crystal; symmetry; system; functional; result
Nb₃Mo₂Co; P4/mmm; -; PET-OMat-S (machine-learned potential); "G_H 59.14 GPa; E_Hill 161.5 GPa; c11 312.3 GPa; c12 149.9 GPa; c13 134.8 GPa; c33 331.8 GPa"
Zr₂CrPt; Cmmm; -; vdW-DF2; calculated band gap 0.0 eV
HfV₃Al₂C₂; P3m1; -; mBEEF; formation enthalpy -0.6 eV per atom
SiAsS; P-1; +1.2% uniaxial strain along [100]; DD-r2SCANH; calculated band gap 2.3 eV